Simulation summary

BaAu4Sn12 [Im-3], (100) slab by r2SCAN meta-GGA -> work function 4.3 eV